Computed values

crystal, system, theory, quadrupole interaction constant eQV_zz/h for zirconium-91 [MHz], local spin population from Voronoi analysis [electrons]
monoclinic zirconium(IV) oxide, "pair made of a C atom occupying an O lattice site and a Ga atom occupying a Zr lattice site, charge +2, spin 1/2, on the O site with 3 Zr at a mean 2.09 Å, about C1 symmetry, nucleus: Zr with 7 O at 2.05 to 2.28 Å, 3.11 Å from the atom with the most spin", PBEsol on HSE06 geometries, -20.6, 0.008